DFT results

IrRh2Co5 in I4/mmm | MACE-MPA-0 (machine-learned potential) | second-order elastic constant C44: 153.4 GPa | highest zone-center phonon frequency of the computed cell: 228.1 1/cm | νH: 0.273 | aggregate compressional wave velocity VP: 5.816 km s⁻¹ | isotropic aggregate VS: 3.249 km s⁻¹ | Debye characteristic temperature from elastic data: 464.1 K
Sc4RhPd3 in P4/mmm | PET-MAD-S 1.6 (machine-learned potential) | second-order elastic constant C44: 44.29 GPa | νH: 0.332 | aggregate compressional wave velocity VP: 4.782 km s⁻¹ | isotropic aggregate VS: 2.397 km s⁻¹ | Debye characteristic temperature from elastic data: 308.2 K